Simulation summary

| formula | space group | case | lab value | functional | result |
|---|---|---|---|---|---|
| PbGeMo2Te6 | R3, #146 | (0001) biaxial strain, ε = +3% | - | rev-vdW-DF2 | a-axis length 7.462 Å; cell parameter along the c axis 18.90 Å; density 6.765 g/cm^3; average nearest-neighbour interatomic distance 2.786 Å; shortest Pb–neighbor distance in the first coordination shell 3.075 Å; distance from Pb to its farthest first-shell neighbor 3.589 Å |
| In2Ga3Al3N8 | Pm, #6 | (001) biaxial strain, ε = -1% | - | PBEsol | a-axis length 5.544 Å; b-axis lattice constant 3.201 Å; cell parameter along the c axis 10.66 Å; density 5.546 g/cm^3; average nearest-neighbour interatomic distance 1.929 Å; shortest N–neighbor distance in the first coordination shell 1.863 Å |
| Ga2NP | R3m | - | - | PBEsol | a-axis length 3.510 Å; cell parameter along the c axis 17.48 Å; density 4.926 g/cm^3; average nearest-neighbour interatomic distance 2.064 Å; shortest N–neighbor distance in the first coordination shell 1.952 Å; distance from N to its farthest first-shell neighbor 2.100 Å |
| Al4SbPAs2 | Pm, #6 | (001) biaxial strain, ε = -3% | - | PBEsol | a-axis length 6.829 Å; b-axis lattice constant 3.941 Å; cell parameter along the c axis 7.134 Å; density 3.746 g/cm^3; average nearest-neighbour interatomic distance 2.418 Å; shortest Sb–neighbor distance in the first coordination shell 2.551 Å |
| Ir2PtPdSi4 | Pm, #6 | - | - | r2SCAN | a-axis length 5.466 Å; b-axis lattice constant 3.525 Å; cell parameter along the c axis 6.068 Å; density 11.34 g/cm^3; average nearest-neighbour interatomic distance 2.409 Å; conventional unit cell angle β 90.16 degrees |
| Fe6PtO8 | C2/m | - | - | PBE+U | a-axis length 11.15 Å; b-axis lattice constant 6.439 Å; cell parameter along the c axis 7.168 Å; conventional unit cell angle β 121.4 degrees |
| GeSb2Se4 | R-3m, #166 | (0001) biaxial strain, ε = -0.75% | - | PBEsol | a-axis length 3.827 Å; cell parameter along the c axis 38.68 Å; density 6.418 g/cm^3; average nearest-neighbour interatomic distance 2.744 Å; shortest Sb–neighbor distance in the first coordination shell 2.800 Å; distance from Sb to its farthest first-shell neighbor 2.800 Å |
| Pb2BiTaO6 | Amm2, #38 | (100) biaxial strain, ε = -3% | - | PBEsol | a-axis length 8.228 Å; b-axis lattice constant 6.140 Å; cell parameter along the c axis 6.321 Å; density 9.362 g/cm^3; average nearest-neighbour interatomic distance 2.058 Å; shortest Ta–neighbor distance in the first coordination shell 1.861 Å |
| CsSnBrI2 perovskite | P4/mmm, #123 | (001) biaxial strain, ε = -0.75% | - | r2SCAN | a-axis length 6.216 Å; cell parameter along the c axis 5.833 Å; density 4.312 g/cm^3; average nearest-neighbour interatomic distance 3.262 Å; shortest I–neighbor distance in the first coordination shell 3.108 Å; distance from I to its farthest first-shell neighbor 3.108 Å |
| PtNi3Si4 | R3, #146 | (0001) biaxial strain, ε = -1.5% | - | PBEsol | a-axis length 6.404 Å; cell parameter along the c axis 8.080 Å; density 8.392 g/cm^3; average nearest-neighbour interatomic distance 2.365 Å; shortest Pt–neighbor distance in the first coordination shell 2.456 Å; distance from Pt to its farthest first-shell neighbor 2.822 Å |
| K3Mo2Cl9 | P6_3/mmc, #194 | (0001) biaxial strain, ε = +2.4% | - | PBE | a-axis length 7.345 Å; cell parameter along the c axis 17.47 Å; density 2.557 g/cm^3; average nearest-neighbour interatomic distance 2.638 Å; shortest K–neighbor distance in the first coordination shell 3.308 Å; distance from K to its farthest first-shell neighbor 4.016 Å |
| SnGeSiN4 | Pm | +3% biaxial strain in the (100) plane | - | PBE | a-axis length 8.096 Å; b-axis lattice constant 3.241 Å; cell parameter along the c axis 8.515 Å; density 4.758 g/cm^3; average nearest-neighbour interatomic distance 1.843 Å; shortest Sn–neighbor distance in the first coordination shell 2.011 Å |
| GaAl2As3 | P3m1, #156 | (0001) biaxial strain, ε = +1.2% | - | PBEsol | a-axis length 4.071 Å; cell parameter along the c axis 9.782 Å; density 4.122 g/cm^3; average nearest-neighbour interatomic distance 2.465 Å; shortest Al–neighbor distance in the first coordination shell 2.460 Å; distance from Al to its farthest first-shell neighbor 2.480 Å |
| KLuSn2O6 | P4/mmm, #123 | - | - | PBEsol | a-axis length 3.995 Å; cell parameter along the c axis 8.076 Å; density 7.053 g/cm^3; average nearest-neighbour interatomic distance 2.160 Å |
| LiMn8O16 | P1, #1 | - | - | PBE+U | a-axis length 5.827 Å; b-axis lattice constant 5.918 Å; cell parameter along the c axis 8.248 Å |
| LaSb2FeO6 | R3, #146 | at 7.5 gigapascals | - | PBEsol | a-axis length 5.838 Å; cell parameter along the c axis 13.24 Å; density 6.809 g/cm^3; average nearest-neighbour interatomic distance 2.059 Å; shortest O–neighbor distance in the first coordination shell 1.994 Å; distance from O to its farthest first-shell neighbor 2.268 Å |
| CdInAlO4 | R3m, #160 | - | - | PBEsol | a-axis length 3.321 Å; cell parameter along the c axis 27.00 Å; density 6.149 g/cm^3; average nearest-neighbour interatomic distance 1.997 Å; shortest Al–neighbor distance in the first coordination shell 1.844 Å; distance from Al to its farthest first-shell neighbor 1.918 Å |
| CdI2-type CoBr2 | - | - | a = 3.728 Å (CdI2 type), density 4.91 g/cm³ (hexagonal, 298 K) | rev-vdW-DF2 | a-axis length 3.681 Å; cell parameter along the c axis 6.066 Å; density 5.103 g/cm^3; average nearest-neighbour interatomic distance 2.565 Å |
| RuPdZn2 | Pmm2, #25 | - | - | LDA | a-axis length 2.654 Å; b-axis lattice constant 4.137 Å; cell parameter along the c axis 4.868 Å; density 10.51 g/cm^3; average nearest-neighbour interatomic distance 2.592 Å; shortest Pd–neighbor distance in the first coordination shell 2.605 Å |
| Cr3Nb2N5 | R-3m, #166 | at 3 gigapascals | - | LDA | a-axis length 3.004 Å; cell parameter along the c axis 34.29 Å; density 7.655 g/cm^3; average nearest-neighbour interatomic distance 2.036 Å; average distance from the Cr site to its 6 nearest neighbors 2.032 Å |
| NbW5 | Cmmm, #65 | at 3 gigapascals | - | PBEsol | a-axis length 3.157 Å; b-axis lattice constant 4.467 Å; cell parameter along the c axis 13.43 Å; density 17.75 g/cm^3; average nearest-neighbour interatomic distance 2.717 Å; shortest W–neighbor distance in the first coordination shell 2.712 Å |
| BiSbCl | Cm, #8 | - | - | PBE+D3(BJ) | a-axis length 18.56 Å; b-axis lattice constant 4.225 Å; cell parameter along the c axis 12.18 Å; density 6.635 g/cm^3; average nearest-neighbour interatomic distance 2.716 Å; conventional unit cell angle β 129.9 degrees |
| In3As2Sb | Imm2, #44 | - | - | PBE | a-axis length 4.485 Å; b-axis lattice constant 13.45 Å; cell parameter along the c axis 6.329 Å; density 5.359 g/cm^3; average nearest-neighbour interatomic distance 2.709 Å; shortest Sb–neighbor distance in the first coordination shell 2.832 Å |
| GaAl2N3 | C222, #21 | at 5 gigapascals | - | r2SCAN | a-axis length 4.382 Å; b-axis lattice constant 13.14 Å; cell parameter along the c axis 4.374 Å; density 4.370 g/cm^3; average nearest-neighbour interatomic distance 1.885 Å; shortest Ga–neighbor distance in the first coordination shell 1.935 Å |
| SnPt3S4 | Pmmm, #47 | - | - | LDA | a-axis length 3.425 Å; b-axis lattice constant 3.589 Å; cell parameter along the c axis 12.85 Å; density 8.748 g/cm^3; average nearest-neighbour interatomic distance 2.333 Å |
| Zr3TaAl2C2 | P3m1, #156 | uniaxial [0001] strain of -0.75% | - | r2SCAN | a-axis length 3.258 Å; cell parameter along the c axis 14.30 Å; density 6.731 g/cm^3; average nearest-neighbour interatomic distance 2.430 Å; shortest C–neighbor distance in the first coordination shell 2.206 Å; distance from C to its farthest first-shell neighbor 2.300 Å |
| BaSrTi2O6 | Amm2, #38 | (010) biaxial strain, ε = -0.5% | - | PBEsol | a-axis length 7.807 Å; b-axis lattice constant 5.602 Å; cell parameter along the c axis 5.573 Å; density 5.678 g/cm^3; average nearest-neighbour interatomic distance 2.062 Å; shortest Ti–neighbor distance in the first coordination shell 1.886 Å |
| Na3PdMnO4 | Cmcm, #63 | - | - | PBE+U | a-axis length 5.904 Å; b-axis lattice constant 8.512 Å; cell parameter along the c axis 10.83 Å |
| AlBN2 | P-62m, #189 | - | - | rev-vdW-DF2 | a-axis length 4.903 Å; cell parameter along the c axis 6.417 Å; density 2.454 g/cm^3; average nearest-neighbour interatomic distance 1.559 Å |
| Si3GeO8 | Pmmm | +0.5% uniaxial strain along [100] | - | r2SCAN | a-axis length 2.738 Å; b-axis lattice constant 5.980 Å; cell parameter along the c axis 6.009 Å; density 4.809 g/cm^3; average nearest-neighbour interatomic distance 1.784 Å; shortest O–neighbor distance in the first coordination shell 1.766 Å |
| Al3B5C | Amm2, #38 | - | - | PBE | a-axis length 3.499 Å; b-axis lattice constant 2.930 Å; cell parameter along the c axis 15.26 Å; density 3.121 g/cm^3; average nearest-neighbour interatomic distance 1.914 Å |
| In5P4As | Imm2, #44 | uniaxial [010] strain of +1.5% | - | PBE | a-axis length 4.247 Å; b-axis lattice constant 21.55 Å; cell parameter along the c axis 5.952 Å; density 4.712 g/cm^3; average nearest-neighbour interatomic distance 2.596 Å; shortest P–neighbor distance in the first coordination shell 2.588 Å |